| Compound | Case | Method | Remark | Work function of the unfunctionalized surface [eV] |
|---|---|---|---|---|
| (111) face of bare iridium | ordered monolayer of the phosphonic acid C6H7O3P (R-PO(OH)2 → RPO3* + H2, R = phenyl), 4.49 molecules per nm², 2 per cell | optB88-vdW on rev-vdW-DF2 geometries | not checked against measurements; noisy by about 0.05 eV | 5.77 |